Computed values

Crystal  Symmetry  Functional  Total magnetic moment per atom [μB/atom]
NaNiAlF6  P42nm  r2SCAN+U  0.00
CrIr2Pt  P4/mmm  r2SCAN  0.48
V3Ru3Ir2  #47  r2SCAN  0.00
Y2NiTiO6  #146  r2SCAN+U  0.00